## BeHgZnS₃ (Imm2)
AFQMC results
cohesive energy of the solid: 3.195 eV/atom